Calculated properties

[detailed balance with unit sticking on r2SCAN+rVV10//rev-vdW-DF2] adsorbed CH₃F on Si-terminated C54-TiSi₂(111) (remark: the same calculation in rev-vdW-DF2 missed its lab check on binding energies): log10 of the thermal desorption rate constant k_des in s⁻¹ at 200 °C = 12.2, log10 of the thermal desorption rate constant k_des in s⁻¹ at 300 °C = 12.4, log10 of the thermal desorption rate constant k_des in s⁻¹ at 400 °C = 12.5
[detailed balance with unit sticking on r2SCAN+rVV10//rev-vdW-DF2] Mo(111) with adsorbed HI (remark: the same calculation in rev-vdW-DF2 missed its lab check on binding energies): log10 of the thermal desorption rate constant k_des in s⁻¹ at 200 °C = 5.5, log10 of the thermal desorption rate constant k_des in s⁻¹ at 300 °C = 7.1, log10 of the thermal desorption rate constant k_des in s⁻¹ at 400 °C = 8.2
[detailed balance with unit sticking on optB88-vdW//rev-vdW-DF2] CH₃NC(CH₃)NCH₂ on Ni-terminated delta-Ni₂Si(100) (axes b < a < c) (remark: the same calculation in rev-vdW-DF2 missed its lab check on binding energies): log10 of the thermal desorption rate constant k_des in s⁻¹ at 200 °C = -9.6, log10 of the thermal desorption rate constant k_des in s⁻¹ at 300 °C = -4.7, log10 of the thermal desorption rate constant k_des in s⁻¹ at 400 °C = -1.3
[detailed balance with unit sticking on optB88-vdW//rev-vdW-DF2] SiBr₃I bound to the silicon-terminated (101̄1) face of hexagonal-phase MoSi₂ (remark: the same calculation in rev-vdW-DF2 missed its lab check on binding energies): log10 of the thermal desorption rate constant k_des in s⁻¹ at 200 °C = 10.2, log10 of the thermal desorption rate constant k_des in s⁻¹ at 300 °C = 11.3, log10 of the thermal desorption rate constant k_des in s⁻¹ at 400 °C = 12.1
[detailed balance with unit sticking on optB88-vdW//rev-vdW-DF2] Al(EtCp) adsorbed on Al/Ni-terminated NiAl(110) (remark: the same calculation in rev-vdW-DF2 missed its lab check on binding energies): log10 of the thermal desorption rate constant k_des in s⁻¹ at 200 °C = -8.1, log10 of the thermal desorption rate constant k_des in s⁻¹ at 300 °C = -3.6, log10 of the thermal desorption rate constant k_des in s⁻¹ at 400 °C = -0.5
[detailed balance with unit sticking on rev-vdW-DF2] HCl/γ-TiAl(110) (Al-terminated) (remark: this method missed its lab check on binding energies): log10 of the thermal desorption rate constant k_des in s⁻¹ at 200 °C = 11.6, log10 of the thermal desorption rate constant k_des in s⁻¹ at 300 °C = 11.9, log10 of the thermal desorption rate constant k_des in s⁻¹ at 400 °C = 12.1
[detailed balance with unit sticking on r2SCAN+rVV10//rev-vdW-DF2] adsorbed F atom on Ir(211) (remark: the same calculation in rev-vdW-DF2 missed its lab check on binding energies): log10 of the thermal desorption rate constant k_des in s⁻¹ at 200 °C = -29.7, log10 of the thermal desorption rate constant k_des in s⁻¹ at 300 °C = -22.0, log10 of the thermal desorption rate constant k_des in s⁻¹ at 400 °C = -16.6
[detailed balance with unit sticking on RPBE//rev-vdW-DF2] Rh(111) with adsorbed CH₂NH (remark: the same calculation in rev-vdW-DF2 missed its lab check on binding energies): log10 of the thermal desorption rate constant k_des in s⁻¹ at 200 °C = 9.8, log10 of the thermal desorption rate constant k_des in s⁻¹ at 300 °C = 11.2, log10 of the thermal desorption rate constant k_des in s⁻¹ at 400 °C = 12.1
[detailed balance with unit sticking on RPBE//rev-vdW-DF2] atomic F adsorbed on Cu(111) (remark: the same calculation in rev-vdW-DF2 missed its lab check on binding energies): log10 of the thermal desorption rate constant k_des in s⁻¹ at 200 °C = -22.4, log10 of the thermal desorption rate constant k_des in s⁻¹ at 300 °C = -16.0, log10 of the thermal desorption rate constant k_des in s⁻¹ at 400 °C = -11.5
[detailed balance with unit sticking on RPBE//rev-vdW-DF2] CH3CCH adsorbed on Al/Rh-terminated RhAl(110) (remark: the same calculation in rev-vdW-DF2 missed its lab check on binding energies): log10 of the thermal desorption rate constant k_des in s⁻¹ at 200 °C = 2.6, log10 of the thermal desorption rate constant k_des in s⁻¹ at 300 °C = 5.2, log10 of the thermal desorption rate constant k_des in s⁻¹ at 400 °C = 6.9
[detailed balance with unit sticking on RPBE//rev-vdW-DF2] Ru(tmm)(CO)3 adsorbed on Ru(10-11), tmm: trimethylenemethane (remark: the same calculation in rev-vdW-DF2 missed its lab check on binding energies): log10 of the thermal desorption rate constant k_des in s⁻¹ at 200 °C = 0.5, log10 of the thermal desorption rate constant k_des in s⁻¹ at 300 °C = 3.8, log10 of the thermal desorption rate constant k_des in s⁻¹ at 400 °C = 6.1
[detailed balance with unit sticking on r2SCAN+rVV10//rev-vdW-DF2] SiF₃CH₃ on Si-terminated TaSi₂(101̄2) (remark: the same calculation in rev-vdW-DF2 missed its lab check on binding energies): log10 of the thermal desorption rate constant k_des in s⁻¹ at 200 °C = 12.3, log10 of the thermal desorption rate constant k_des in s⁻¹ at 300 °C = 12.7, log10 of the thermal desorption rate constant k_des in s⁻¹ at 400 °C = 13.0
[detailed balance with unit sticking on RPBE//rev-vdW-DF2] Al(N(CH3)2)2(CH3O) adsorbed on Al-terminated Al3Ta(110) (remark: the same calculation in rev-vdW-DF2 missed its lab check on binding energies): log10 of the thermal desorption rate constant k_des in s⁻¹ at 200 °C = 4.0, log10 of the thermal desorption rate constant k_des in s⁻¹ at 300 °C = 7.0, log10 of the thermal desorption rate constant k_des in s⁻¹ at 400 °C = 9.1
[detailed balance with unit sticking on rev-vdW-DF2] SiCl₃CH₃ on Si-terminated CoSi₂(111) (remark: this method missed its lab check on binding energies): log10 of the thermal desorption rate constant k_des in s⁻¹ at 200 °C = 12.3, log10 of the thermal desorption rate constant k_des in s⁻¹ at 300 °C = 12.9, log10 of the thermal desorption rate constant k_des in s⁻¹ at 400 °C = 13.2
[detailed balance with unit sticking on rev-vdW-DF2] Al(C2H5)2F adsorbed on Al-terminated Al3Ti(110) (remark: this method missed its lab check on binding energies; some starts fell apart, so it may be short-lived): log10 of the thermal desorption rate constant k_des in s⁻¹ at 200 °C = 3.8, log10 of the thermal desorption rate constant k_des in s⁻¹ at 300 °C = 6.2, log10 of the thermal desorption rate constant k_des in s⁻¹ at 400 °C = 7.9
[detailed balance with unit sticking on r2SCAN+rVV10//rev-vdW-DF2] CO/ε-TaN(101̄1) (N-terminated surface) (remark: the same calculation in rev-vdW-DF2 missed its lab check on binding energies): log10 of the thermal desorption rate constant k_des in s⁻¹ at 200 °C = -5.5, log10 of the thermal desorption rate constant k_des in s⁻¹ at 300 °C = -1.6, log10 of the thermal desorption rate constant k_des in s⁻¹ at 400 °C = 1.1